Simulation summary

Task: estimate the PBEsol ΔSCF on r2SCAN+rVV10 geometries result for a C atom (in C9H17N2Zr; bonded to H, 2 C and Zr; one of 5 alike) of the adsorbed product of the step O-H* + ZrCp(NMe2)3 → O-Zr(C5H5)(NMe2)2* + HNMe2 on hydroxylated hexagonal La2O3(0001), with 10.0 OH per nm² (coverage 0.83 per nm²) (remark: its lab check passed, but had no case like this; one of several forms of this termination; the surface is metastable, as it has a lower form; the product may have lower forms; a little less sure, as it converged slowly).
Answer: C 1s binding energy (referenced to the vacuum level of the adsorbate-free surface, calibrated to one measured line) 288.45 eV

Q: What does HSE06 on r2SCAN+rVV10 geometries give for Pca2₁ ZrO$_{2}$ with 6.25% Al on cation sites, compensated by vacancies on 1.56% of O sites ((001) film, biaxial strain ε = -2%, one Zr$_{30}$Al$_{2}$O$_{63}$ quasirandom cell, lowest-lying unconstrained +P to −P path found, 32 f.u.)?
A: The calculated band-gap energy (at the transition state) is 5.26 eV.

Q: What does optB88-vdW//rev-vdW-DF2 give for decomposition of adsorbed CCC to adsorbed C2 and adsorbed atomic carbon on Si-terminated CoSi$_{2}$(111) (remark: the same calculation in rev-vdW-DF2 missed its lab check; the surface itself rearranges)?
A: The forward barrier E$_{a}$,fwd, referenced to the adsorbed reactant is 0.85 eV.

Q: What does r2SCAN-D4//ωB97X-D3(BJ) give for the gas-phase dissociative ionization e⁻ + TeMe(SH) → TeMe + SH⁺ + 2 e⁻ (remark: not checked against measurements)?
A: The thermochemical threshold at 0 K is 12.55 eV.

Q: What does transition-state theory on optB88-vdW//r2SCAN+rVV10 give for the reaction HfCp(NMe2)3 → C11H22HfN3* + H* (by C-H scission; HfCp(NMe2)3 = (cyclopentadienyl)tris(dimethylamido)hafnium) at a full inhibitor layer of ethanol (bound by EtOH → C2H5O* + ½ H2; 6.7 per nm²), less one molecule per cell, on W(110) (clean surface) (1.48 nm² periodic slab, gas held at 10 Pa) (remark: not checked against measurements; the inhibitors move aside, over an unknown barrier; the reference layer relaxed to a lower form; with estimated vibrations)?
A: The log10 of the reaction probability at 250 °C is -24.7.

Q: What does scalar-relativistic MP2 give for an isolated neutral Be–Pd atom pair (lowest-energy electronic solution found, vs. two non-interacting atoms) (remark: not checked against measurements)?
A: The potential energy of interaction with the atoms 1.5 Å apart is -0.550 eV and the potential energy of interaction with the atoms 1.6 Å apart is -1.594 eV.

Q: What does HSE06 give for Al on Si's site next to In on Si's site in diamond cubic Si (Fd-3m) (charge -1, spin 1/2, about C3v symmetry, nucleus: Si with 4 Si at 2.35 to 2.36 Å, 5.81 Å from the atom with the most spin, mean of 3 alike) (remark: the isotropic part lacks core polarization)?
A: The Si-29 contact hyperfine constant is -9.03 MHz and the anisotropic ²⁹Si hyperfine constant b (A∥ = a + 2b) is -1.57 MHz.

Task: estimate the r2SCAN result for an O atom (bonded to 1 In, 2 Ga and 1 Zn; 3.69 Å from the defect) at interstitial H (charge +1; as a hydroxyl; nearest metals Ga at 2.6 Å, In at 2.6 Å, In at 2.6 Å, In at 3.0 Å and Zn at 3.2 Å) in amorphous mixed oxide of indium, gallium and zinc in the atomic proportions 3:1:1 (remark: not checked against measurements; a learned potential made the glass; without the cell's charged background, about 0.2 eV higher per unit of positive charge; with the core hole its sign may differ).
Answer: initial-state O 1s core-level binding energy shift relative to the O average in the defect-free film 0.53 eV and ΔE$_{B}$(O 1s, initial state) with respect to the same site in the defect-free cell 0.25 eV

Q: What does PBE0-D3(BJ)//ωB97X-D3(BJ) give for the gas-phase dissociative ionization e⁻ + YBr2(NH2) → YBr(NH2) + Br⁺ + 2 e⁻ (remark: not checked against measurements)?
A: The thermochemical threshold at 0 K is 16.45 eV.

Task: estimate the RPBE//rev-vdW-DF2 result for the reaction Sc(Me-amd)2* + H* → Sc(Me-amd)* + HMe-amd* on Al/Sc-terminated Al3Sc(111) (HMe-amd: N,N'-dimethylacetamidine, Me-amd: N,N'-dimethylacetamidinate).
Answer: activation barrier with respect to the separately adsorbed reactants 2.31 eV

Q: What does ωB97M-V//ωB97X-D3(BJ) give for the gas-phase dissociation WF5(OH)⁺ → WF4(OH) + F⁺ (remark: not checked against measurements)?
A: The dissociation energy at 0 K is 10.20 eV.

Q: What does r2SCAN ΔSCF give for the nearest metal to an H on metal at an O vacancy holding one H (charge -1; with two electrons trapped on metals) in amorphous In-Ga oxide (In:Ga = 1:5) (remark: not checked against measurements; a learned potential made the glass; without the cell's charged background, about 0.2 eV higher per unit of positive charge; some sites include a lasting rearrangement of the glass; most sites are probably less stable than at charge +1)?
A: The mean shift in Ga 2p core-electron binding energy (ΔCEBE) across 6 sites where the atom is gallium, measured from that element's average in the defect-free film is -0.14 eV, the min. ΔBE(Ga 2p) (6 Ga sites, vs. mean Ga BE of the defect-free film) is -0.38 eV and the Ga 2p core-level binding energy shift relative to the Ga average in the defect-free film (maximum over 6 sites where the atom is Ga) is 0.11 eV.